DFT results

| formula | method | remark | result |
|---|---|---|---|
| CCHCHCC(CHC)CHO(ads) → CCHCCHO(ads) + CCHCHC(ads) on Ru(10-15) | harmonic transition-state theory on rev-vdW-DF2 | this method missed its lab check on barriers | base-10 logarithm of the forward reaction rate constant in s⁻¹ at 200 °C 7.6; base-10 logarithm of the forward reaction rate constant in s⁻¹ at 300 °C 8.6; base-10 logarithm of the forward reaction rate constant in s⁻¹ at 400 °C 9.3; common logarithm of the rate constant of the back reaction in s⁻¹ per site, at 300 °C and unit coverages 2.6 |
| reaction MoCp(CO)2(NO)* + O* → Mo(cyclo[CCHCHCHCH])(CO)2(NO)* + OH* on Mo(111) | harmonic transition-state theory on optB88-vdW//rev-vdW-DF2 | the same calculation in rev-vdW-DF2 missed its lab check on barriers; further bonds break past the saddle | log10 of the forward rate constant in site⁻¹ s⁻¹ at 200 °C and unit coverages 1.1; log10 of the forward rate constant in site⁻¹ s⁻¹ at 300 °C and unit coverages 3.1; log10 of the forward rate constant in site⁻¹ s⁻¹ at 400 °C and unit coverages 4.6; common logarithm of the rate constant of the back reaction in s⁻¹ per site, at 300 °C and unit coverages 12.3 |